First-principles data

| compound | case | theory | remark | lower bound on the uptake rate on Mo(110) relative to that on SiO₂ at 150 °C, as log10 | lower bound on the uptake rate on Mo(110) relative to that on SiO₂ at 250 °C, as log10 | lower bound on the uptake rate on Mo(110) relative to that on SiO₂ at 350 °C, as log10 | upper bound of log_10(r_Mo(110)/r_SiO₂), r = uptake rate, at 150 °C | upper bound of log_10(r_Mo(110)/r_SiO₂), r = uptake rate, at 250 °C | upper bound of log_10(r_Mo(110)/r_SiO₂), r = uptake rate, at 350 °C |
|---|---|---|---|---|---|---|---|---|---|
| bare Mo(110) versus amorphous SiO2 with 4.1 OH per nm² | initial uptake of bis(ethylbenzene)molybdenum after the inhibitor aniline (100 Pa; a full layer wherever it stays), precursor at 10 Pa | transition-state theory on r2SCAN+rVV10 (no better than guessing on published processes) | this method missed its lab check on sticking probabilities; first steps on ideal surfaces, not a film's selectivity; one patch of a glass that a learned potential made; the limits are for a further step that takes 1 s or no time; the slab has a lower form; this approach missed its lab check on selectivity; uptake on Mo(110) is rough; uptake on SiO2 is rough | -19.5 | -15.8 | -13.3 | -18.0 | -12.0 | -7.9 |